Computed values

## BaK₅H₂ (#164)
r²SCAN+rVV10 results
volume: 47.6 Å3/atom